Simulation summary

We ran r²SCAN on WMnCo2 (P4/mmm) and found that its total DOS at the Fermi energy calculated with SOC is 0.61 per eV per atom and its spin-orbit-corrected cohesive energy E_coh is 5.01 eV atom⁻¹.

When Ta4GaSi (I422) is calculated with r²SCAN, the formation enthalpy is -0.5 eV atom⁻¹.